DFT results

formula; system; method; remark; result
adsorbed WOI4 on Si-terminated tetragonal WSi2(112); -; rev-vdW-DF2; "the surface itself rearranges; some starts fell apart, so it may be short-lived"; "nearest surface Si distance from adsorbate W 2.48 Å; nearest-neighbour distance from adsorbate W to surface W 3.23 Å; nearest surface Si distance from adsorbate I 2.58 Å; nearest surface Si distance from adsorbate O 1.71 Å; length of the longest W-I bond within the adsorbed species 3.03 Å; d_W–O of the adsorbed species 1.89 Å"
WCl5 on bare NiSi(010), Miller indices referred to the Pnma cell with b as the short axis; coverage 0.89 × 10¹⁴ cm⁻², molecular state; rev-vdW-DF2; "may include a relaxation of the slab itself; the thin slab distorts; the surface is metastable, as it has a lower form; at best metastable, as a reacted form is lower in r2SCAN+rVV10"; minimum W-Si distance between adsorbate W and surface Si 2.53 Å